Calculations on CS14 in R-3m with DFT-LDA yield a lowest optical phonon at the zone centre (negative if imaginary) of 47.35 cm⁻¹.
With vdW-DF3-opt1, we obtain for BaPbI in R-3m a lowest optical phonon at the zone centre (negative if imaginary) of 38.19 cm⁻¹.
Calculations on BiVO3 (bismuth vanadium oxide) in R3c with PET-OMat-S (machine-learned potential) yield a lowest optical phonon at the zone centre (negative if imaginary) of 82.55 cm⁻¹.
Calculations on intermetallic Cu2NiSn in P4/mmm ([110] axis strained uniaxially by -3%) with HSE06 hybrid DFT yield a lowest optical phonon at the zone centre (negative if imaginary) of 116.1 cm⁻¹.
With CHGNet 0.3.0 (machine-learned potential), we obtain for ZrB12 (zirconium boride) in Fm-3m (+2.4% equibiaxial strain in (111), other strain components zero) a lowest optical phonon at the zone centre (negative if imaginary) of -133.2 cm⁻¹.
With PET-MAD-S 1.6 (machine-learned potential), we obtain for intermetallic TaW2Cu in Fm-3m a lowest optical phonon at the zone centre (negative if imaginary) of 92.23 cm⁻¹.
Experimentally, O2 Si1 (P6222) has a refractive index of 1.54 (high (β) quartz, at 589 nm, mean index, high-temperature form) and a size of the birefringence of 0.0066 (β-quartz, at 589 nm). Experimentally, O2 Si1 (phase not stated) has an electronic permittivity of 2.3 (square of refractive index). With DFT (PBEsol), we obtain for O2 Si1 in P6_222 a lowest optical phonon at the zone centre (negative if imaginary) of -65.13 cm⁻¹, a mean electronic relative permittivity of 2.370, a long-wavelength refractive index (mean over directions) of 1.540 and a birefringence (extraordinary less ordinary index) of 0.006.
With PET-OMAD-S (machine-learned potential), we obtain for intermetallic Ta3Al4 in I4/mmm a lowest optical phonon at the zone centre (negative if imaginary) of 81.22 cm⁻¹.